r²SCAN run on CuHgSi3As5 (space group P1) finished: atomic volume = 21.9 A^3/atom